{"formula": "tetragonal (P42/nmc) ZrO2 with Al on 12.5% of the cation sites and Mo on 6.25% of the cation sites", "case": "stress-free, one quasi-random Zr26Al4Mo2O64 cell", "xc": "DFT-HSE06", "remark": "not checked against measurements; the tetragonal cell is distorted, and is tetragonal only on average", "short lattice constant of the pseudocubic cell [Å]": 5.031, "second-longest pseudocubic lattice parameter [Å]": 5.053, "largest of the three pseudocubic cell lengths [Å]": 5.236}
{"formula": "clean Ru(0001)", "case": "inhibitor layer of 3-hexyne (bound by hexyne → C6H9* + ½ H2), 1.57 nm² cell", "xc": "optB88-vdW//r2SCAN+rVV10", "remark": "r2SCAN+rVV10 missed its lab check on layers' densities and losses", "saturation coverage θ_sat (filled until no sites remain or further molecules gain over 2.0 eV less than the first) [molecules per nm²]": 3.2}